Calculated properties

| compound | system | theory | remark | transition level above valence band of amorphous HfO2 (+4/+3) [eV] |
|---|---|---|---|---|
| single oxygen vacancy flanked by 2 N that substitute for 2 O, near the interface of amorphous HfO₂ on amorphous SiO₂ | 1.2 Å into the amorphous HfO2 from interface 1 | TASK | one site in one model; a metastable level in HSE06; involves a charge at which two N have bonded as N2 or its anion; a nearby site is lower; a lower state of another sort isn't counted; the defect moves or rebonds away from this site; includes a wider rearrangement of the stack; an unsure charge correction; the same calculation in HSE06 missed its lab check | 1.97 |